DFT results

L10 NiPd, double counting: fixed, bands: pbesol, kelvin: 600 by PBEsol+DMFT at 600 K with a fixed double counting, paramagnetic => energy gap from paramagnetic DMFT 0.0 eV, mass renormalisation factor within DMFT 2.13, linear specific-heat coefficient γ (DMFT, per f.u.) 29.2 mJ/(mol K²), largest long-lived local moment along one axis in paramagnetic DMFT 0.51 μB, largest DMFT instantaneous on-site magnetic moment (z component) 1.06 μB